DFT results

At the DFT-r2SCAN level, Ag2IrMg4 (R-3m) shows a density of states at the Fermi level of 0.42 per eV per atom.